Calculated properties

Within LAK on r²SCAN geometries, a Zn atom (bonded to 4 O; 3.16 Å from the defect) at an O vacancy holding one H (charge +1; as H on metal; the missing O was bonded to 2 Ga and 1 Zn; nearest metals Zn at 2.0 Å, Ga at 2.5 Å, Ga at 3.3 Å, In at 3.6 Å and In at 3.7 Å) in amorphous InGaZnO4 of low density (4.75 g/cm³) (remark: such values missed their lab check; a learned potential made the glass; includes a lasting rearrangement of the glass; the sign means little, as η is near 1) is found to have a C_Q(⁶⁷Zn) of -15.7 MHz.
a free-standing (100) film of 8 cation layers cut from tetragonal (P42/nmc) HfO2 (indexed on a 3.6 × 3.6 × 5.2 Å cell, with 3 HF taken up on each face per 37 Å² cell) was studied in one-shot HSE06 on r²SCAN+rVV10 orbitals and geometries (remark: not checked against measurements; it may have no barrier to the lower form; only metastable), where its specific surface energy (mean of both faces, relative to the crystal and free HF at 0 K) equals -0.74 J m-2 and its relative energy ΔE taking the bulk m-phase (P21/c) and isolated HF at 0 K as zero equals -55.7 meV per cation.
a short-circuited TaN(111)/GaN(0001)/TaN(111) capacitor with a wurtzite film and Ta-terminated electrodes (8 cation planes thick, rock-salt TaN strained to fit the film, single domain) was studied in r²SCAN+rVV10 (remark: not checked against measurements; an interface reacted; a band edge is near the Fermi level in r2SCAN+rVV10, so carriers may spill into the film), where its out-of-plane zero-field polarization of the structure at the film center, relative to the layered hexagonal phase equals 132.9 μC/cm2 and its D (mid-film) equals 131.6 μC/cm2.
Within r2SCAN meta-GGA, P-4m2 Si3Ge with 0.694% of the Si atoms replaced by P (2.5×10²⁰ cm⁻³) (ordered alloy, periodic array of neutral dopants, site beside 4 Si, at the undoped r2SCAN lattice, site symmetry -42m, no spin-orbit coupling) (remark: not checked against measurements; another form is close in energy, and other methods may prefer it) is found to have a doped-to-undoped band velocity ratio at the Fermi surface, corrected for supercell band folding of 1, a spectral weight of the unfolded band at the Fermi surface of 99 %, a fraction of the band's weight on phosphorus at the Fermi surface of 0.6 % and a contribution of the replaced host atom to the band at the Fermi surface before doping of 0.2 %.
TaN (P-6m2, no. 187) (WC-type structure, under a constant hydrostatic pressure of 4 GPa, in tension along [0001], other stresses relaxed, stress and strain counted from the hydrostatic state) was studied in r2SCAN meta-GGA (remark: past the first instability in r2SCAN), where its ε_trans along [2-1-10] at ε_axial = +17.5% equals -1.8 %, its ε_trans along [2-1-10] at ε_axial = +20% equals -1.9 %, its ε_trans along [2-1-10] at ε_axial = +22.5% equals -2.0 %, its ε_trans along [2-1-10] at ε_axial = +25% equals -2.1 %, its ε_trans along [2-1-10] at ε_axial = +27.5% equals -2.1 % and its ε_trans along [2-1-10] at ε_axial = +30% equals -2.1 %.
Within r²SCAN+rVV10, a (001)-oriented ferroelectric KNbO3 film (P4mm) sandwiched between short-circuited TiC(001) electrodes (17 cation planes thick, ending in KO, rock-salt TiC strained to fit the film, abrupt single-domain model) (remark: not checked against measurements; the electrode is strained by up to 8.1%; sensitive to the k-mesh; carriers spilled into the film in r2SCAN+rVV10, so barriers and fields reflect a pinned band edge, not the interface) is found to have an internal electric field along the film normal (positive along the polarization) of -2.4 MV/cm.
an interstitially incorporated H2 molecule in amorphous gallium-zinc oxide (Ga:Zn molar ratio of 2:1) (mean over sites beside voids) was studied in r2SCAN meta-GGA (remark: a learned potential made the glass; not checked against measurements), where its lowest single-hop diffusion barrier for H2 (q = 0) equals 0.79 eV and its lowest single-hop barrier for H2 dissociation into a metal-bound H and a hydroxyl in charge state 0 equals 0.75 eV.
Within ωB97M-V//ωB97X-D3(BJ), the gas-phase dissociation MnMe(CO)4⁺ → MnMe(CO)3 + CO⁺ (remark: not checked against measurements; far from the other functionals; a ground state's spin is unsure) is found to have a 0 K dissociation energy of 7.90 eV.